Computed values

N₂S₃Br₂ (P2₁) by r²SCAN+D4 → magnetization M 0.00 μB/atom
La3Au3As4 (C2/m) by DFT-r2SCAN → magnetization M 0.00 μB/atom
Rb2CdI4 (Fd-3m) by r²SCAN+rVV10 → magnetization M 0.00 μB/atom
RaBaReO₄ (P4/nmm) by DFT-r2SCAN → magnetization M 0.00 μB/atom